Li<sub>2</sub>BaMg<sub>2</sub>Ge<sub>2</sub> (R-3m), (10-11) slab by r2SCAN+rVV10 => surface energy γ 0.69 J/m^2
BaCu<sub>2</sub>SiS<sub>4</sub> (I222), (001) slab by r2SCAN => surface energy γ 0.33 J/m^2
wurtzite lithium chloride, (20-21) slab by r2SCAN+rVV10 => surface energy γ 0.42 J/m^2
Pr2CF2 (P-3m1), (0001) surface by r2SCAN+rVV10 => surface energy γ 0.55 J/m^2
Li<sub>3</sub>LaAs<sub>2</sub> (P-3m1), (0001) slab by r2SCAN+rVV10 (remark: may be polar) => surface energy γ 0.96 J/m^2
Zr<sub>3</sub>SiO<sub>8</sub> (I-42m), (001) slab by r2SCAN+rVV10 => surface energy γ 1.63 J/m^2
CsLiZnO2 (I-4m2), (001) surface by r2SCAN+rVV10 => surface energy γ 0.47 J/m^2
CaAg<sub>2</sub>Te<sub>2</sub> (P-3m1), (10-13) slab by r2SCAN => surface energy γ 0.33 J/m^2
Ca<sub>3</sub>SnH<sub>2</sub> (Cmcm), (201) slab by r2SCAN => surface energy γ 0.75 J/m^2
Ti<sub>6</sub>N<sub>5</sub> (C2/m), (10-1) slab by r2SCAN => surface energy γ 1.69 J/m^2
Cu<sub>4</sub>(SO<sub>4</sub>)Te (P2<sub>1</sub>3), (210) slab by r2SCAN => surface energy γ 0.39 J/m^2
La<sub>3</sub>Cu<sub>2</sub>In<sub>3</sub> (Cmcm), (010) slab by r2SCAN => surface energy γ 0.68 J/m^2